Calculated properties

Mg3Al4C4Se in R-3m | r²SCAN | total magnetic moment per atom 0.00 μ_B/atom
Li3CdGeP3 in Cc | r²SCAN | total magnetic moment per atom 0.00 μ_B/atom
PdPtCd2 in P4/mmm | r²SCAN | total magnetic moment per atom 0.00 μ_B/atom
Cu3VSe4 in P-43m | r²SCAN | total magnetic moment per atom 0.00 μ_B/atom
CsMg2BiSe in Cmcm | r²SCAN+rVV10 | total magnetic moment per atom 0.00 μ_B/atom
V3O7F in Pmmn | HSE | total magnetic moment per atom 0.00 μ_B/atom
BaTi2Ge2Te3 in Cmcm | r²SCAN | total magnetic moment per atom 0.00 μ_B/atom
Sr4HgAl6O14 in I-42m | r²SCAN | total magnetic moment per atom 0.00 μ_B/atom
Y3Cu3O8 in P21 | r²SCAN | total magnetic moment per atom 0.00 μ_B/atom
LaRu2Ga2B in P4/mmm | r²SCAN | total magnetic moment per atom 0.00 μ_B/atom
Al3O3N in R-3m | r²SCAN | total magnetic moment per atom 0.00 μ_B/atom
Cd3Zn5Br16 in C2 | r²SCAN | total magnetic moment per atom 0.00 μ_B/atom
Ni3PdPt2O9 in P3c1 | r²SCAN+U | total magnetic moment per atom 0.00 μ_B/atom
Zr2NH2 in P-3m1 | r²SCAN | total magnetic moment per atom 0.00 μ_B/atom
Sr2W2O7 in C2/c | r²SCAN+U | total magnetic moment per atom 0.18 μ_B/atom
N2O in Pnma | rev-vdW-DF2 | total magnetic moment per atom 0.00 μ_B/atom
Sr4Bi3Te in Im-3m | r²SCAN+rVV10 | total magnetic moment per atom 0.00 μ_B/atom
AgNbO3 in Pbcm | r²SCAN+rVV10 | total magnetic moment per atom 0.00 μ_B/atom
Na2ZnI4 in Pnma | r²SCAN+rVV10 | total magnetic moment per atom 0.00 μ_B/atom
ZrO2 in C2/m | r²SCAN0 | total magnetic moment per atom 0.00 μ_B/atom
TaNb3C4 in Pm-3m | r²SCAN | total magnetic moment per atom 0.00 μ_B/atom
Ge2Sb2Te2S3 in P-3m1 | HSE06+D3 | total magnetic moment per atom 0.00 μ_B/atom
PaB12 in Fm-3m | r²SCAN | total magnetic moment per atom 0.00 μ_B/atom
NaGaSi7 in C2/m | r²SCAN | total magnetic moment per atom 0.00 μ_B/atom